crystal; space group; case; theory; remark; density of states within about 0.2 eV of the Fermi level [states/eV per atom]
InBi; No. 129; (100) face, film thickness 7.3 Å; DFT-PBEsol; doubtful; 0.534